Calculated properties

1. YAl3N4 in Cm, no. 8, As-on-N substitution, alloy with ordered site occupancy, 2a crystallographic site with 4 adjacent aluminum atoms, 2.02 Å away on average: r2SCAN distance from the As atom to its nearest neighbour, Al (charge 0) 2.40 Å, displacement of the As atom from the lattice site (charge 0) 0.16 Å